{"compound": "Sc₆AsP₂S₃", "space_group": "C2/m, No. 12", "method": "PET-MAD-S 1.6 (machine-learned potential)", "shear modulus (Hill average) [GPa]": 60.03, "Young's modulus (Hill average) [GPa]": 146.9, "highest zone-centre vibration of the computed cell [cm⁻¹]": 336.1, "energy of mixing from Sc2AsS and Sc2PS in the R-3m structure [meV/atom]": 1.132, "Poisson's ratio (Hill average)": 0.223, "longitudinal speed of sound in a polycrystal [km/s]": 6.703}
{"compound": "delafossite silver aluminum oxide", "space_group": "R3̄m, No. 166", "method": "DD-RSH-CAM", "calculated smallest direct gap [eV]": 5.130}
{"compound": "TiNbWAl", "space_group": "P4mm, No. 99", "method": "HISS+SOC", "volume [Å³/atom]": 16.3}
{"compound": "Cu₂AuAg₆Sn₃", "space_group": "C2/m, No. 12", "method": "PBEsol", "formation energy [eV/atom]": 0.01}
{"compound": "Rb₂AuI", "space_group": "Cmcm, No. 63", "method": "HSE06", "lowest optical phonon at the zone centre (negative if imaginary) [cm⁻¹]": 18.55}
{"compound": "ordered CdSe₀.₁₂₅Te₀.₈₇₅", "space_group": "P4̄m2, No. 115", "method": "Stillinger-Weber (force field)", "volume [Å³/atom]": 33.1}
{"compound": "cubic diamond (carbon)", "system": "+2.4% [111] uniaxial strain", "experimental value": "unstrained C (diamond, Fd-3m): highest zone-centre phonon = 1332 cm⁻¹ (single crystal, T2g, Raman)", "method": "PBEsol", "remark": "without LO-TO splitting", "highest zone-center phonon [cm-1]": 1304}
{"compound": "ZrMoN", "space_group": "P4/nmm, No. 129", "system": "at 4 GPa", "method": "optB88-vdW", "volume [Å³/atom]": 13.4}
{"compound": "MgCd2Se2Te", "space_group": "Cmc21", "system": "on the lattice of MgZn2Se2Te", "method": "PBEsol0", "calculated band gap [eV]": 2.34}
{"compound": "K₂PtC₂", "space_group": "P3̄m1, No. 164", "method": "rMS-RPBEl", "volume [Å³/atom]": 25.8}
{"compound": "Cu₃Ag", "space_group": "Cmmm, No. 65", "method": "PBEsol", "formation energy [eV/atom]": 0.10}
{"compound": "Au₂CuZn", "space_group": "P4/mmm, No. 123", "method": "r2SCAN", "remark": "without LO-TO splitting", "highest zone-center phonon [cm-1]": 166}
{"compound": "HfTi2S6", "space_group": "R-3", "system": "on the lattice of HfZr2S6", "method": "DD-r2SCANH", "remark": "doubtful: the cells may differ in a second way, such as a distortion that only some of them made, so their differences needn't come from the stated change", "calculated band gap [eV]": 1.43}
{"compound": "Ta₄P₄TeSe₃", "space_group": "C2, No. 5", "method": "LDA", "remark": "doubtful: it includes the strain energy of another functional's geometry", "formation energy [eV/atom]": -0.66}
{"compound": "Fe₂Ga₂S₅", "space_group": "P3̄m1, No. 164", "system": "+1.2% [112̄0] uniaxial strain", "method": "r2SCAN+rVV10", "remark": "not the ground state", "mean transverse strain [%]": -0.141}
{"compound": "K₂CdBr₃Cl", "space_group": "Cm, No. 8", "method": "PBEsol", "formation energy [eV/atom]": -1.51}
{"compound": "anhydrite (calcium sulphate)", "space_group": "Cmcm, No. 63", "system": "-1.6% [100] uniaxial strain", "method": "LC-ωPBE", "calculated band gap [eV]": 13.94}
{"compound": "RuRh2Pt", "space_group": "I-4m2", "system": "+1.5% uniaxial strain along [001]", "method": "r2SCAN", "density of states within about 0.2 eV of the Fermi level [states/eV per atom]": 1.167, "mean Fermi velocity [10⁵ m/s]": 4.628, "energy relative to the unstrained cell [meV/atom]": 3.071, "uniaxial stress, positive in tension [GPa]": 4.832}
{"compound": "lanthanum diselenide", "space_group": "Immm, No. 71", "system": "+0.75% biaxial strain parallel to (010)", "method": "r2SCAN", "remark": "without LO-TO splitting", "highest zone-center phonon [cm-1]": 288}
{"compound": "CsSrSb₂As₂", "space_group": "Pm, No. 6", "method": "r2SCAN", "volume [Å³/atom]": 33.9}
{"compound": "ordered In₀.₂Al₀.₈P", "space_group": "I4̄, No. 82", "method": "PBEsol", "hole mass (harmonic mean over directions) [m_e]": 0.319, "shear modulus (Hill average) [GPa]": 42.86, "Young's modulus (Hill average) [GPa]": 109.6, "elastic constant C11 [GPa]": 130.7, "elastic constant C12 [GPa]": 53.60}
{"compound": "thortveitite (scandium pyrosilicate)", "space_group": "C2/m, No. 12", "system": "-1.2% biaxial strain parallel to (001)", "method": "rigid-ion Morse (force field)", "energy relative to the unstrained cell [meV/atom]": 2.563, "mean in-plane stress, positive in tension [GPa]": -2.982}
{"compound": "NbRh₂Al₃", "space_group": "P4/mmm, No. 123", "method": "r2SCAN", "density of states within about 0.2 eV of the Fermi level [states/eV per atom]": 0.364}
{"compound": "RuIrCu", "space_group": "P4/nmm", "method": "HISS+SOC", "calculated band gap [eV]": 0.00}
{"compound": "InAlWO6", "space_group": "P-31c", "system": "+3% biaxial strain in the (0001) plane", "method": "MACE-MPA-0 (machine-learned potential)", "energy relative to the unstrained cell [meV/atom]": 20.78, "mean in-plane stress, positive in tension [GPa]": 9.347}
{"compound": "AlRuPdIn", "space_group": "F-43m", "method": "PET-OMat-S (machine-learned potential)", "remark": "without LO-TO splitting", "highest zone-center phonon [cm-1]": 230}
{"compound": "Mg2GaPN4", "space_group": "Pmn21", "method": "PBEsol", "mean electronic relative permittivity": 4.726, "long-wavelength refractive index (mean over directions)": 2.174}
{"compound": "zinc-blende ZnSe", "space_group": "F4̄3m, No. 216", "system": "[110]–[001] shear strain: +2.25%", "experimental value": "unstrained ZnSe (cubic, F-43m): thermal conductivity = 18 W/(m K) (single crystal)", "method": "r2SCAN", "mean lattice thermal conductivity at 300 K [W/(m K)]": 18.47, "mean lattice thermal conductivity at 300 K with a single isotope of each element [W/(m K)]": 19.61}
{"compound": "Ta₂WMoC₄", "space_group": "P3m1, No. 156", "method": "LDA", "remark": "doubtful: it includes the strain energy of another functional's geometry", "formation energy [eV/atom]": -0.17}
{"compound": "Ga₂Al₃P₄As", "space_group": "Imm2, No. 44", "system": "-1.2% biaxial strain parallel to (010)", "method": "r2SCAN", "static dielectric constant": 10.3}
{"compound": "PdPtIn₂", "space_group": "Immm, No. 71", "method": "r2SCAN", "volume [Å³/atom]": 17.5}
{"compound": "TaIrAl", "space_group": "P-62m", "method": "SevenNet-0 (machine-learned potential)", "bulk modulus [GPa]": 192}